Simulation summary

Within r2SCAN+U, a clinopyroxene NaGe2VO6(110) slab (GeO termination above O) is found to have a surface energy of 0.8 J/m².

Within r2SCAN with HSE06 band edges, substitutional N on the O site in rhombohedral In6TeO12 (R-3) (18f lattice site located at 0.03, 0.18, 0.88) is found to have a unpaired electrons (charge +1) of 2, a unpaired electrons (charge 0) of 1 and a unpaired electrons (charge -1) of 0.00.